{"compound": "KZr6Te2", "space_group": "I4/mmm", "method": "a search for other structures (r2SCAN+rVV10, from learned potentials' guesses)", "energy above this phase of the most stable alternative polymorph from a structure search [meV per atom]": 29}
{"compound": "Li2MgHfZrN4", "space_group": "P2/c", "method": "a search for other structures (r2SCAN, from learned potentials' guesses)", "energy above this phase of the most stable alternative polymorph from a structure search [meV per atom]": 45}